DFT results

bare GaN(10-10), reaction NH3(g) → NH2* + H* (dissociative adsorption; NH2 goes to the Sc atom and H to the N atom) at two bonded surface atoms (bare Sc and bare N), 1.32 nm² simulation cell
functional: RPBE//r2SCAN+rVV10
remark: not checked against measurements
adsorption energy before reaction (negative if bound): -1.09 eV
reaction energy (from the separated reactants to the product): -1.33 eV

amorphous Si2N2O with 1.7 NH2, 3.4 OH and 3.4 NH per nm², reaction NH2* + H2S → SH* + NH3 (surface group's replacement), computational cell spanning 1.18 nm^2
functional: r2SCAN+rVV10
remark: not checked against measurements; one patch of a glass that a learned potential made
adsorption energy before reaction (negative if bound): -0.42 eV